{"compound": "Ni2Te", "space_group": "Cmcm", "method": "optB88-vdW", "mean density of states in a window of roughly ±0.2 eV centred on E_F [states/eV per atom]": 1.106}
{"compound": "Ni3CuAl2", "space_group": "P3m1", "system": "+1.2% (11-20) biaxial strain", "method": "HSE06", "mean density of states in a window of roughly ±0.2 eV centred on E_F [states/eV per atom]": 0.412, "E_strained − E_unstrained [meV per atom]": 2.713, "average of the two in-plane principal stresses (tension taken as positive) [GPa]": 2.951}